Computed values

DFT-HSE06 gives La3ScO6(010) surface (Amm2, #38) (4.7 Å film) (remark: doubtful: the cell's symmetry or starting geometry may have kept it from a lower structure) a computed smallest direct gap of 2.214 eV. HISS predicts that the (100) surface of K2NaNbSe4 (I-42m) (12.0 Å film) has a computed smallest direct gap of 2.793 eV. DFT-HSE06 predicts that the (001) surface of KInS (Cmcm) (9.0 Å film) has a computed smallest direct gap of 1.774 eV. HSE06@PBE predicts that 2H-MoSSe (P63mc) has a computed smallest direct gap of 2.001 eV. DFT-r2SCAN predicts that InGa2P2Sb(100) surface (Imm2, #44) (8.1 Å film) has a computed smallest direct gap of 1.069 eV. HISS gives HfFe4Ge6 (I-42m, #121) a computed smallest direct gap of 1.080 eV. DFT-HSE06 predicts that the (010) surface of Cd3HgSe4 (Pmc21) (14.9 Å film) has a computed smallest direct gap of 1.537 eV. DFT-HSE06 predicts that the (010) surface of Pb5SSe2Te2 (C2/m) (8.8 Å film) has a computed smallest direct gap of 1.683 eV.